| compound | space group | case | method | remark | formation enthalpy [eV] |
|---|---|---|---|---|---|
| In2 Sb2 Se1 Te5 | Cm, monoclinic | Te_In⁰ defect (6-fold site), 30-atom cell, μi = μi(pure element) | DFT-LDA | doubtful: it includes the strain energy of another functional's geometry | 0.99 |
| Fe4 Hf1 Pd1 | F-43m, cubic | Hf_Fe⁰ defect, 24-atom cell, μi = μi(pure element) | HSE06 hybrid DFT | doubtful: it includes the strain energy of another functional's geometry | 1.51 |
| Al6P2As3Sb | Pmm2 | neutral P vacancy (site 2 of 2), 24-atom cell, from the pure elements | r2SCAN+D3(BJ)-ATM | - | 4.55 |
| MgHgZn4Te6 | Cm | neutral Hg interstitial, 36-atom cell, from the pure elements | PET-MAD-S 1.6 (machine-learned potential) | - | 1.51 |